{"compound": "LiBS2", "space_group": "P3m1", "system": "+2% uniaxial strain along [0001]", "method": "SevenNet-l3i5 (machine-learned potential)", "atomic volume [Å^3/atom]": 15}
{"compound": "CrMoN2", "space_group": "R-3m, rhombohedral", "method": "DFT-PBEsol", "remark": "not the ground state", "cell length a [Å]": 2.926, "unit-cell edge length c [Å]": 14.96, "crystal density [g/cc]": 7.902, "mean nearest-neighbour distance [Å]": 2.070}
{"compound": "ScGaO3", "space_group": "R3c, rhombohedral", "system": "-2% biaxial strain in the (0001) plane", "method": "DFT-PBEsol", "atomic volume [Å^3/atom]": 10}
{"compound": "TaMoC2", "space_group": "Pmm2, orthorhombic", "method": "SevenNet-l3i5 (machine-learned potential)", "atomic volume [Å^3/atom]": 11}
{"compound": "Mg3ZnO4", "space_group": "P-43m", "system": "-1.5% biaxial strain in the (001) plane", "method": "DFT-PBE", "energy relative to the unstrained structure [meV atom⁻¹]": 1.984, "average in-plane normal stress (+ tensile, − compressive) [GPa]": -1.687}
{"compound": "TiWO4", "space_group": "Cmmm", "method": "DFT-PBE", "longest W–X distance (X = first-shell neighbor) [Å]": 2.030}
{"compound": "Ta2WTiSi4", "space_group": "Pmm2, orthorhombic", "method": "LAK", "remark": "doubtful: it includes the strain energy of another functional's geometry", "ΔHf [eV/atom]": -0.2}
{"compound": "MnFe2Ni3", "space_group": "C2/m, monoclinic", "method": "MEAM (force field)", "GH [GPa]": 67.95, "polycrystalline Young's modulus (Hill) [GPa]": 180.1, "Poisson's ratio (Voigt–Reuss–Hill average)": 0.326, "longitudinal acoustic velocity (polycrystalline average) [km/s]": 5.659, "S-wave velocity of the polycrystalline material [km/s]": 2.878, "Debye temperature from elastic constants [K]": 424.7}
{"compound": "KYTi2O6", "space_group": "Amm2, orthorhombic", "method": "SevenNet-l3i5 (machine-learned potential)", "remark": "without LO-TO splitting", "maximum zone-center phonon frequency (no LO-TO splitting) [cm-1]": 750}
{"compound": "Ca2Fe2GeO7", "space_group": "P-42_1m, tetragonal", "method": "PBE+U", "ΔHf [eV/atom]": -2.4}
{"compound": "GeGaSbS4", "space_group": "I-4m2", "method": "DFT-PBE", "crystal density [g/cc]": 4.298, "mean nearest-neighbour distance [Å]": 2.507, "cell length a [Å]": 5.392, "unit-cell edge length c [Å]": 10.43, "avg. NN distance at the Ga site (6 neighbors) [Å]": 2.600}
{"compound": "Th2N2Se", "space_group": "I4/mmm, tetragonal", "system": "on the lattice of Th2N2Te", "method": "DFT-PBEsol", "remark": "doubtful: two programs disagree under PBEsol", "birefringence Δn (ne − no)": -0.250}